Computed values

YRh2AlGa (space group Fmm2, no. 42) was studied in rSCAN (remark: doubtful: it includes the strain energy of another functional's geometry), where its mixing enthalpy with respect to I4/mmm YRh2Ga2 and I4/mmm YRh2Al2 equals -7.463 meV/atom.
Y2Rh4AlGa3 (space group Amm2, no. 38) was studied in rSCAN (remark: doubtful: it includes the strain energy of another functional's geometry), where its mixing enthalpy with respect to I4/mmm YRh2Ga2 and I4/mmm YRh2Al2 equals -5.638 meV/atom.